{"compound": "Al2CdNa2Te5", "space_group": "C2", "method": "HSEsol", "volume [Å³/atom]": 34}
{"compound": "La2N2S2Zr", "space_group": "I4/mmm", "method": "r2SCAN+rVV10", "volume [Å³/atom]": 19}
{"compound": "BiMnO3", "space_group": "C2/c", "method": "DFT-r2SCAN", "density [g/cm³]": 8.50, "cohesive energy [eV/atom]": 4.48, "states at Fermi level [per eV per atom]": 0.04, "lab value": "BiMnO3 (perovskite): density = 8.43 g/cm³ (from unit-cell volume)"}
{"compound": "Be2O5Zn3", "space_group": "P2_1", "method": "DFT-PBE", "volume [Å³/atom]": 10}
{"compound": "TlHgO2Cl", "space_group": "C2/m", "method": "DFT-HSE06", "calculated least direct gap [eV]": 1.98, "density [g/cm³]": 7.99}
{"compound": "Ta3As2O10F", "space_group": "C2", "method": "r2SCAN+rVV10", "volume [Å³/atom]": 14}
{"compound": "Sr2OsH6", "space_group": "Fm-3m", "method": "DFT-r2SCAN", "bulk modulus [GPa]": 54}
{"compound": "FeKLi2O3", "space_group": "Cmcm", "method": "DFT-r2SCAN", "magnetic moment [μB/atom]": 0.0}